Within PBEsol, intermetallic TaNbPd2 [P4/mmm] is found to have a ρ(300 K) of 14.0 micro-ohm cm. intermetallic Cu6InAl [P-6m2] was studied in PBEsol, where its ρ(300 K) equals 4.9 micro-ohm cm. Within r²SCAN, intermetallic WIr4Al3 [P4/mmm] (fixed WCu4Al3 cell) is found to have a ρ(300 K) of 6.3 micro-ohm cm. intermetallic BaSrPdZn [R3m] (fixed BaSrPdAl cell) was studied in PBEsol, where its ρ(300 K) equals 30.5 micro-ohm cm. Cu3In [P63/mmc] was studied in r²SCAN, where its ρ(300 K) equals 5.5 micro-ohm cm. Within PBEsol, BaMg2PtSi [I4mm] is found to have a ρ(300 K) of 22.8 micro-ohm cm. intermetallic Nb2TaMo3 [P2/m] was studied in r²SCAN, where its ρ(300 K) equals 6.5 micro-ohm cm. zirconium niobium tungsten phosphide (ZrNb2WP4) [Pmm2] was studied in r²SCAN, where its ρ(300 K) equals 55.6 micro-ohm cm. hafnium zirconium nitride (Hf2ZrN) [Cmmm] was studied in PBEsol, where its ρ(300 K) equals 21.8 micro-ohm cm. Within PBEsol, intermetallic Mg3Au2Ag3 [P-62m] is found to have a ρ(300 K) of 6.9 micro-ohm cm. Within r²SCAN, zirconium tungsten molybdenum carbide (ZrW2Mo2C5) [P3m1] (fixed TaW2Mo2C5 cell) is found to have a ρ(300 K) of 26.6 micro-ohm cm. hafnium titanium phosphide (HfTiP) [P-62m] was studied in PBEsol, where its ρ(300 K) equals 92.2 micro-ohm cm.